DFT results

alpha-Al2O3 (R-3c), Y on Al's site next to interstitial H, charge +1, atom: Y with 7 O at 2.04 to 3.06 Å, part of the defect | r²SCAN ΔSCF (remark: such values missed their lab check, which had only other elements) | Y 3d core-level shift with respect to Y_Al in the 0 charge state 0.66 eV | initial-state contribution to the Y 3d core-level shift relative to substitutional Y on the Al site in charge state 0 0.65 eV | final-state contribution to the Y 3d core-level shift relative to Y on the Al site in charge state 0 0.01 eV